Computed values

[DFT-r2SCAN] monoclinic ZrO2 [P2_1/c], point defect Cu_Zr, defect charge of -3 (remark: such values missed their lab check): O 1s binding energy shift relative to defect-free bulk in the initial-state approximation (single atom 1.9 Å from the defect centre) = -0.65 eV, oxygen 1s initial-state core-level shift (CLS) in binding energy with respect to the pristine crystal, for the one atom with the lower value among 2 inequivalent types 2.0 Å from the center of the defect = -0.70 eV, O 1s BE shift vs. defect-free bulk in the initial-state approximation (single atom 2.0 Å from the defect centre, higher-valued of 2 environments at this distance) = -0.57 eV, O 1s binding energy shift relative to defect-free bulk in the initial-state approximation (single atom 2.5 Å from the defect centre) = -1.03 eV, oxygen 1s initial-state core-level shift (CLS) in binding energy with respect to the pristine crystal, for the one atom with the lower value among 2 inequivalent types 2.9 Å from the center of the defect = -1.05 eV, O 1s BE shift vs. defect-free bulk in the initial-state approximation (single atom 2.9 Å from the defect centre, higher-valued of 2 environments at this distance) = -0.90 eV
[DFT-r2SCAN] Hf1 O4 Zr1 [Pc], (H_i–v_Zr) defect complex, polar orthorhombic, layer-by-layer Hf/Zr ordering on (001), defect charge -3 (remark: such values missed their lab check): O 1s binding energy shift relative to defect-free bulk in the initial-state approximation (single atom 2.9 Å from the defect centre) = -1.03 eV, O 1s binding energy shift relative to defect-free bulk in the initial-state approximation (single atom 3.1 Å from the defect centre) = -0.42 eV, O 1s binding energy shift relative to defect-free bulk in the initial-state approximation (single atom 3.3 Å from the defect centre) = -0.39 eV, O 1s binding energy shift relative to defect-free bulk in the initial-state approximation (single atom 3.4 Å from the defect centre) = -0.32 eV, O 1s binding energy shift relative to defect-free bulk in the initial-state approximation (single atom 3.7 Å from the defect centre) = -0.37 eV
[DFT-r2SCAN] monoclinic HfO2 [P21/c], Mo on Hf's site, charge +2 (remark: such values missed their lab check): O 1s binding energy shift relative to defect-free bulk in the initial-state approximation (single atom 1.8 Å from the defect centre) = 2.00 eV, O 1s binding energy shift relative to defect-free bulk in the initial-state approximation (single atom 1.9 Å from the defect centre) = 1.62 eV, initial-state chemical shift of the oxygen 1s binding energy, referenced to the perfect host, for the atom with the 3rd highest value among 3 distinct kinds located 2.0 Å from the centre of the defect = 1.07 eV, initial-state ΔEB(O 1s) w.r.t. perfect crystal (one atom at r = 2.0 Å from defect center, 2nd highest value of 3 site types at this r) = 1.19 eV, oxygen 1s initial-state core-level shift (CLS) in binding energy with respect to the pristine crystal, for the one atom with the highest value among 3 inequivalent types 2.0 Å from the center of the defect = 1.30 eV, O 1s binding energy shift relative to defect-free bulk in the initial-state approximation (single atom 2.2 Å from the defect centre) = 0.82 eV
[DFT-r2SCAN] α-quartz SiO2 [P3_221], (H_i–Mg_Si) defect complex, defect charge of -1 (remark: such values missed their lab check): O 1s binding energy shift relative to defect-free bulk in the initial-state approximation (single atom 4.2 Å from the defect centre) = -0.67 eV, Si 2p binding energy shift relative to defect-free bulk in the initial-state approximation (single atom 4.2 Å from the defect centre) = -0.42 eV, O 1s binding energy shift relative to defect-free bulk in the initial-state approximation (single atom 4.5 Å from the defect centre) = -1.06 eV
[DFT-r2SCAN] beta-Ga2O3, (Cl_O–C_O) defect complex, q = +1, 3-fold coordinated O site, host O–Ga bond lengths 1.84–1.94 Å (remark: such values missed their lab check): O 1s binding energy shift relative to defect-free bulk in the initial-state approximation (single atom 3.7 Å from the defect centre) = 0.20 eV, O 1s binding energy shift relative to defect-free bulk in the initial-state approximation (single atom 3.9 Å from the defect centre) = 0.12 eV, O 1s binding energy shift relative to defect-free bulk in the initial-state approximation (single atom 4.0 Å from the defect centre) = 0.22 eV, oxygen 1s initial-state core-level shift (CLS) in binding energy with respect to the pristine crystal, for the one atom with the lower value among 2 inequivalent types 4.5 Å from the center of the defect = 0.10 eV, O 1s BE shift vs. defect-free bulk in the initial-state approximation (single atom 4.5 Å from the defect centre, higher-valued of 2 environments at this distance) = 0.19 eV
[DFT-r2SCAN] Ga1 In1 O4 Zn1 [P2/m], (Si_Ga–Li_Zn) defect complex, 0 charge state, Ga and Zn arranged in ordered rows (remark: such values missed their lab check): O 1s binding energy shift relative to defect-free bulk in the initial-state approximation (single atom 3.1 Å from the defect centre) = -0.45 eV, O 1s binding energy shift relative to defect-free bulk in the initial-state approximation (single atom 3.2 Å from the defect centre) = 0.17 eV, O 1s binding energy shift relative to defect-free bulk in the initial-state approximation (single atom 3.5 Å from the defect centre) = -0.60 eV
[DFT-r2SCAN] bixbyite In2O3 [Ia-3], (Mg_In–F_O) defect complex, 0 charge state, on the 6-fold coordinated In site (In–O = 2.18 Å) (remark: such values missed their lab check): O 1s binding energy shift relative to defect-free bulk in the initial-state approximation (single atom 3.5 Å from the defect centre) = 0.10 eV, O 1s binding energy shift relative to defect-free bulk in the initial-state approximation (single atom 3.6 Å from the defect centre) = 0.31 eV
[DFT-r2SCAN] alpha-Al2O3 [R-3c], Si on Al's site next to interstitial H, charge 0 (remark: such values missed their lab check): initial-state chemical shift of the O 1s binding energy with respect to the defect-free host, averaged over 2 atoms located 2.9 Å from the center of the defect = 0.00 eV, O 1s binding energy shift relative to defect-free bulk in the initial-state approximation (single atom 4.2 Å from the defect centre) = -0.77 eV
[DFT-r2SCAN] hexagonal GeO2, (H_i–v_O) defect complex, defect charge of +1 (remark: such values missed their lab check): O 1s binding energy shift relative to defect-free bulk in the initial-state approximation (single atom 3.7 Å from the defect centre) = 0.78 eV, Ge 2p binding energy shift relative to defect-free bulk in the initial-state approximation (single atom 3.8 Å from the defect centre) = 0.67 eV, O 1s binding energy shift relative to defect-free bulk in the initial-state approximation (single atom 3.9 Å from the defect centre) = 0.65 eV, O 1s binding energy shift relative to defect-free bulk in the initial-state approximation (single atom 4.2 Å from the defect centre) = 0.59 eV, O 1s binding energy shift relative to defect-free bulk in the initial-state approximation (single atom 4.4 Å from the defect centre) = 0.76 eV
[DFT-r2SCAN] wurtzite ZnO [P6_3mc], (Si_Zn–Na_Zn) defect complex, defect charge of +1 (remark: such values missed their lab check): O 1s BE shift vs. defect-free bulk in the initial-state approximation (single atom 3.6 Å from the defect centre, higher-valued of 2 environments at this distance) = 0.40 eV